Calculated properties

r²SCAN ΔSCF on r²SCAN+rVV10 geometries run on (OH + H)/Ge(100)-(2×1) (one pair per dimer, all OH on one side of the row), Cl atom (in Cl2HSi; bonded to Si; one of 2 alike) of reacted SiH2Cl2 (split into Cl2H2OSi (with OH from the slab, with no bond to the surface) and H (on Ge)), adsorption density 0.78 nm⁻² (remark: its lab check passed, but had no case like this; other products may be lower) finished: EB(Cl 2p3/2) (adsorbate-free surface E_vac = 0, calibrated to one experimental line) = 204.91 eV